{"formula": "Ti3WO8", "sg": "P2", "xc": "CHGNet 0.3.0 (machine-learned potential)", "maximum zone-centre vibrational frequency of the computational cell [cm-1]": 642.2}
{"formula": "geikielite (magnesium metatitanate)", "case": "Co_Ti center, site fraction 1/8", "xc": "r2SCAN+rVV10", "calculated energy separation between the highest filled and lowest empty states [eV]": 1.009}
{"formula": "indium(II) iodide", "sg": "Pnna", "case": "(001) surface, d_slab = 5.5 Å", "xc": "hybrid DFT (HSE06)", "average distance from each atom to its closest neighbor [angstrom]": 2.838, "z_max − z_min of the slab's atomic positions [angstrom]": 4.383, "minimum atomic pair distance r_min [angstrom]": 2.734}
{"formula": "ordered Sn0.125Ge0.625Si0.25", "sg": "Pm", "case": "V_Si× center (site 2 of 2), supercell size: 32 atoms", "xc": "TPSS", "calculated energy separation between the highest filled and lowest empty states [eV]": 0.000}
{"formula": "Ga7P6Sb", "sg": "R3m", "case": "V_Ga× center (site 6 of 7), 42 atoms per supercell, pure elements as reference", "xc": "SOGGA11", "remark": "doubtful: it includes the strain energy of another functional's geometry", "formation energy E_f [eV]": 3.68}
{"formula": "HfNbPd", "sg": "P4/nmm", "case": "(100) surface, d_slab = 5.1 Å", "xc": "MACE-MPA-0 (machine-learned potential)", "specific surface energy [J/m2]": 2.06}
{"formula": "Zr2TiSnO8", "sg": "C222", "xc": "RPA@r2SCAN", "formation energy referenced to the I-4m2 phases of ZrTiO4 and ZrSnO4 [meV/atom]": 1.884}
{"formula": "ordered Ga0.5Al0.5P", "sg": "Pmm2", "case": "Al_Ga× center (site 2 of 2), 48 atoms per supercell, pure elements as reference", "xc": "AM05", "remark": "doubtful: it includes the strain energy of another functional's geometry", "formation energy E_f [eV]": -0.22}